DFT results

Calculations on LaMg2Ni9 (No. 166) with r2SCAN meta-GGA yield a largest atomic moment of 0.45 μB, a magnetisation of 0.23 T, a size of the spin polarisation at Fermi level of 50 % and a lead of parallel spins over the best other order of 12 meV per magnetic atom.